Computed values

Compound, System, Functional, HOMO energy [eV], Energy of the lowest unoccupied molecular orbital (which may be diffuse) [eV], Continuum-model energy of solvation [kJ mol⁻¹], Dipole moment about the center of mass [D]
CuF2(H2O)4⁺ (aq), S = 1 state in an octahedral environment, ωB97M-V/SMD//B3LYP-D4 with no outer waters, -12.233, -3.249, -407.7, 12.27